Calculated properties

According to rev-vdW-DF2, the ordered InTe<sub>0.4</sub>Se<sub>0.2</sub>S<sub>0.4</sub>(11-20) surface (R-3m, #166) (8.3 Å film) (remark: doubtful: it includes the strain energy of another functional's geometry) has a specific surface energy of 0.3 J/m².
At the PBEsol level, S on the P site (S<sub>P</sub>) in barium palladium phosphide (BaPdP) (P2<sub>1</sub>3, #198) (1 in 16) shows an energy of substitution of -0.6 eV.